Calculations on Cs$_{3}$AuGe$_{4}$ (Pmmn) with DFT (r2SCAN) yield a B$_{0}$ of 18 GPa. Calculations on NaCa8SmTi10Si10O50 (P1) with r²SCAN+U yield a B$_{0}$ of 133 GPa. Calculations on ScNbP (Pnma) with DFT (r2SCAN) yield a B$_{0}$ of 148 GPa. Calculations on ordered CuAlTe$_{1.5}$S$_{0.5}$ (C2) with r²SCAN+rVV10 yield a B$_{0}$ of 65 GPa. With DFT (r2SCAN), we obtain for ScHf$_{2}$N$_{3}$ (Immm) a B$_{0}$ of 260 GPa. With DFT (r2SCAN), we obtain for BaCuTe$_{2}$ (P2$_{1}$/c) a B$_{0}$ of 29 GPa. With DFT (r2SCAN), we obtain for Ca4PdCu3 (Pmm2) a B$_{0}$ of 43 GPa. With DFT (r2SCAN), we obtain for LaMg$_{4}$Cu$_{2}$ (P4$_{2}$/mnm) a B$_{0}$ of 53 GPa.